## Ba2Pd3Si5 (space group Ibam, orthorhombic)
r2SCAN results
volume per atom: 19.9 Å³ per atom

## Ba(PF6)2 (space group P-4m2, tetragonal)
r2SCAN+rVV10 results
volume per atom: 14.7 Å³ per atom

## ThFeAl4 (space group Pmma, orthorhombic)
r2SCAN results
volume per atom: 17.6 Å³ per atom

## Ti2TcFe (space group Fm-3m)
r2SCAN results
volume per atom: 13.9 Å³ per atom

## ZnIn2SnO6 (space group R3, rhombohedral)
r2SCAN results
volume per atom: 12.0 Å³ per atom

## Ta2V3B6 (space group Cmmm)
r2SCAN results
volume per atom: 9.5 Å³ per atom

## MgNi2Si2 (space group I4/mmm, tetragonal)
r2SCAN results
volume per atom: 13.8 Å³ per atom

## Ag2GeTeO6 (space group R3, rhombohedral)
r2SCAN results
volume per atom: 12.9 Å³ per atom

## Ti3CSb (space group Cmcm, orthorhombic)
r2SCAN results
volume per atom: 15.3 Å³ per atom

## LiSi3P3 (space group Pbam, orthorhombic)
r2SCAN results
volume per atom: 21.1 Å³ per atom

## Sc2Mn3Fe (space group Cmcm, orthorhombic)
r2SCAN results
volume per atom: 16.0 Å³ per atom

## Y4GeS3 (space group R-3m)
PBEsol results
volume per atom: 21.4 Å³ per atom